DFT results

crystal  symmetry  system  theory  remark  S (q = -1, from the q = 0 geometry)
diamond-cubic Ge  Fd-3m, no. 227  nearest-neighbor C_{Ge}–C_{Ge} pair, net spin 0 μB at charge 0 and 1 μB at charge -1  HSE06  a lower electronic state was found; the pair isn't bound at some charges; one vibration describes it poorly; from an extrapolated curve; such values missed their lab check  66